## monoclinic In2TeSSe [Cc]
TASK results
hole effective mass (harmonic mean over directions): 0.671 m_0

## tetragonal magnesium indium aluminum telluride MgInAlTe4 [I-4]
PBEsol+D3 results
hole effective mass (harmonic mean over directions): 0.260 m_0

## monoclinic Mg2Pb4TeSSe4 [C2/m]
LDA results
hole effective mass (harmonic mean over directions): 0.175 m_0

## Sr3CaS2O2 [Cmmm]
HSE06 results
hole effective mass (harmonic mean over directions): 0.818 m_0